{"compound": "rock-salt RbBr", "space_group": "Fm-3m", "method": "r2SCAN+rVV10", "mean refractive index change per unit pressure [10⁻³ per GPa]": 24.47, "stress-optical constant C_max [per TPa]": 19.3, "maximum acousto-optical figure of merit n⁶p²/(ρv³) for longitudinal sound waves [10⁻¹⁵ s³/kg]": 15.61, "Brillouin figure (n⁷p²/ρv)_max [10⁻⁹ m² s/kg]": 162.7}
{"compound": "TlZnMoO4(OH)", "space_group": "Pnma", "method": "r2SCAN+rVV10", "mean refractive index change per unit pressure [10⁻³ per GPa]": 20.20, "stress-optical constant C_max [per TPa]": 10.33, "maximum acousto-optical figure of merit n⁶p²/(ρv³) for longitudinal sound waves [10⁻¹⁵ s³/kg]": 34.5, "Brillouin figure (n⁷p²/ρv)_max [10⁻⁹ m² s/kg]": 811.2}
{"compound": "thallous molybdate", "space_group": "C2", "method": "r2SCAN", "mean refractive index change per unit pressure [10⁻³ per GPa]": 52.04, "stress-optical constant C_max [per TPa]": 60.26, "maximum acousto-optical figure of merit n⁶p²/(ρv³) for longitudinal sound waves [10⁻¹⁵ s³/kg]": 203.56, "Brillouin figure (n⁷p²/ρv)_max [10⁻⁹ m² s/kg]": 872.2}
{"compound": "ordered Cs0.5Rb0.5Au", "space_group": "R-3m", "method": "r2SCAN+rVV10", "mean refractive index change per unit pressure [10⁻³ per GPa]": 80.81, "maximum acousto-optical figure of merit n⁶p²/(ρv³) for longitudinal sound waves [10⁻¹⁵ s³/kg]": 239.47, "Brillouin figure (n⁷p²/ρv)_max [10⁻⁹ m² s/kg]": 882.3}